{"formula": "Si(100)-(2×1) with mixed OH/H termination, one OH and one H on every dimer, all OH on a common side of the row", "case": "etch step (*Si)2(*SiH)Si(OH) + H2O(g) + H2O(g) → (*Si)(*SiH)Si(OH)2 + *SiH + H2O(g) (H2O breaking the Si-Si back bond, with a second H2O as the proton's relay), surface unit cell of 1.18 nm²", "xc": "transition-state theory on ωB97M-V//r²SCAN+rVV10 with a CCSD(T) cluster correction", "remark": "r2SCAN+rVV10 missed its lab check on barriers; a higher saddle may lie on the way", "log10 of the kinetic constant in s⁻¹ for the adsorbed molecule passing over the barrier at 25 °C": -18.5, "log10 of the kinetic constant in s⁻¹ for the adsorbed molecule passing over the barrier at 250 °C": -5.5, "log10 of the kinetic constant in s⁻¹ for the adsorbed molecule passing over the barrier at 600 °C": 1.4}
{"formula": "Chevrel phase CdMo6S8", "case": "DFT-r2SCAN optimised crystal structure", "xc": "r²SCAN + SOC + Boltzmann transport with a constant mean free path", "remark": "not checked against measurements", "transverse orbital magnetoresistance ratio averaged over three axes for field times mean free path of 100 T nm [%]": 1.1, "transverse orbital magnetoresistance ratio averaged over three axes for field times mean free path of 1000 T nm [%]": 33, "longitudinal orbital magnetoresistance Δρ/ρ at Bℓ = 100 T nm, averaged over three axes [%]": 0.70, "longitudinal orbital magnetoresistance Δρ/ρ at Bℓ = 1000 T nm, averaged over three axes [%]": 19}
{"formula": "wurtzite AlN with 4.17% of the anions replaced by As", "case": "variable-cell relaxation to zero stress, Al48N46As2 supercell, single-domain state", "xc": "DFT-LDA", "remark": "the same calculation in r2SCAN+rVV10 missed its lab check", "piezoelectric strain constant d33 [pm/V]": 5.5, "piezoelectric strain constant d31 [pm/V]": -2.2, "piezoelectric strain constant d15 [pm/V]": -3.2, "d33,f with in-plane substrate clamping, along c [pm/V]": 4.25}
{"formula": "gaseous PhNO2", "case": "name: nitrobenzene", "xc": "ωB97M-V//ωB97X-D3(BJ)", "carbon 2p content of the orbital vacated by vertical electron removal [%]": 97, "RMS radius of the vertically ionized orbital [Å]": 1.8}
{"formula": "bare Mo(110)", "case": "reaction MoOF4 → MoOF3* + F* at a full inhibitor layer of aniline (bound by aniline → C6H6N* + ½ H2; 2.6 per nm²), less one molecule per cell,, 1.54 nm² cell, gas at 10 Pa", "xc": "transition-state theory on r²SCAN+rVV10", "remark": "not checked against measurements; from a constrained structure, not a true saddle; with estimated vibrations", "log k_b (base 10, backward reaction, s⁻¹) at 400 °C": 12.7, "log10 of the one-way (forward) rate per site in s⁻¹ at 400 °C, with no reverse reaction": 4.2}
{"formula": "rock-salt MgO", "case": "oxygen divacancy, charge 0, atom: O with 6 Mg at 2.10 to 2.11 Å, 3.0 Å from the defect", "xc": "r²SCAN ΔSCF", "remark": "such values missed their lab check", "ΔBE(O 1s) vs. defect-free bulk [eV]": -0.11, "initial-state O 1s binding-energy shift with respect to the pristine crystal [eV]": 0.04, "final-state contribution to the O 1s core-level shift relative to the perfect crystal [eV]": -0.15}
{"formula": "diamond-cubic Ge", "case": "F interstitial, at the measured lattice, charge +1, C2 symmetry, local vibrational mode: the only one, an asymmetric Ge-F-Ge stretch", "xc": "HSE06 hybrid DFT", "ω_harm (64-site cell, 1 k-point) [cm⁻¹]": 521}
{"formula": "OsAl", "sg": "Pm-3m", "case": "bound Cl–vacancy pair, with the vacancy on the Os site,, chlorine with 8 Al and 5 Os in its coordination shell", "xc": "r2SCAN meta-GGA", "remark": "rough, from a coarse k-mesh", "defect relaxation volume [Å3]": 7.5}
{"formula": "V_O–H complex near the a-Al2O3/a-InGaZnO4 interface", "case": "2.0 Å from interface 2 on the amorphous Al2O3 side", "xc": "TASK", "remark": "one site in one model; one charge is only metastable; the passivant doesn't stay bonded at the defect; a nearby site is lower; a lower state of another sort isn't counted; includes a wider rearrangement of the stack; the same calculation in HSE06 missed its lab check", "+3/+2 CTL referenced to the VBM of amorphous InGaZnO4 [eV]": 3.63}
{"formula": "aqueous oxidation of the Ge-Ge bond of GeH3-GeH3 (a cluster model of germanium) by H2O2", "case": "oxidation in a single elementary step, 1 molar etchant, 3 more waters included explicitly", "xc": "LC-ωPBE-D3(BJ)/SMD//B3LYP-D4", "remark": "this method missed its lab check; the change with temperature is unreliable; B3LYP-D4 and ωB97M-V disagree, so the saddle may be misplaced; ωB97M-V's barriers for Ge and SiGe are far above those from measured etch rates", "log10 of the pseudo-first-order Eyring rate constant per bond in s⁻¹ at 80 °C and 1 mol/L etchant": -20.0}
{"formula": "HfZrO4", "sg": "Pc", "case": "C on O's site next to N on O's site, an ordered alloy, in its lowest form at each charge", "xc": "HSE06 hybrid DFT", "remark": "not checked against measurements", "formation energy relative to the unstrained crystal at -1.5% hydrostatic volume strain, charge +3, Fermi energy at the valence band edge [meV]": 158, "formation energy relative to the unstrained crystal at +1.5% hydrostatic volume strain, charge +3, Fermi energy at the valence band edge [meV]": -179, "ΔE_form (-2% biaxial strain, (001) plane, q = +3, E_F at VBM) [meV]": 167, "ΔE_form (+2% biaxial strain, (001) plane, q = +3, E_F at VBM) [meV]": -252, "ΔE_f (q = +3, E_F = E_VBM) at -1% strain under uniaxial stress along [100] [meV]": 124, "ΔE_f (q = +3, E_F = E_VBM) at +1% strain under uniaxial stress along [100] [meV]": -127}
{"formula": "InAl7N8", "sg": "Cm", "case": "Ga incorporated on the Al sublattice, chemically ordered alloy, 2a site, 4 N neighbors, mean bond length 1.91 Å", "xc": "DD-RSH-CAM", "only stable charge state [e]": 0.00}
{"formula": "ionizing collision of an electron with a free ScCl2Br molecule producing ScCl2 + Br⁺ + 2e", "xc": "r²SCAN-D4//ωB97X-D3(BJ)", "remark": "not checked against measurements", "0 K thermochemical threshold energy [eV]": 16.45}
{"formula": "amorphous SiO2 slab terminated with OH at an areal density of 4.1 nm⁻²", "case": "etch step (*O)3Si(OH) + H2O(g) + NH3(g) → (*O)2Si(OH)2 + *OH + NH3(g) (H2O breaking the Si-O back bond, with NH3 as the proton's relay), at the Si atom initially coordinated to four O atoms at 1.59, 1.62, 1.64 and 1.65 Å, breaking the 1.62 Å bond, 1.45 nm² supercell", "xc": "HSE06-D3(BJ)//r²SCAN+rVV10 with a ωB97M-V cluster correction", "remark": "not checked against measurements; a better way to the gas may need less; one patch of a glass that a learned potential made; one site of one small amorphous model; the surface is metastable, as it has a lower form", "desorption energy of the gas-phase product [eV]": 0.77}
{"formula": "bare W(110)", "case": "reaction [C5H7O2]* + Ru(EtCp)2 → EtCp* + [C5H7O2]Ru(EtCp)* (Ru(EtCp)2 = bis(ethylcyclopentadienyl)ruthenium) at a full inhibitor layer of acetylacetone (enol) (bound by Hacac → C5H7O2* + ½ H2; 2.7 per nm²), 1.48 nm² cell, gas at 10 Pa", "xc": "transition-state theory on optB88-vdW//r²SCAN+rVV10", "remark": "not checked against measurements; from a constrained structure, not a true saddle; with estimated vibrations", "common logarithm of the forward reaction rate coefficient (per second, from the adsorbed state) at 250 °C": -36.4}
{"formula": "gaseous MnMe(CO)2", "case": "name: dicarbonyl(methyl)manganese", "xc": "ωB97X-D3(BJ)", "q_Hirshfeld(Mn) [e]": 0.29, "methyl ligand charge (Hirshfeld) [e]": -0.28, "Hirshfeld charge on each CO ligand [e]": 0.00, "Mn Hirshfeld spin population": 4.08, "Hirshfeld spin population ρ_s(CH₃)": 0.06, "Hirshfeld spin population ρ_s of each carbonyl": -0.07}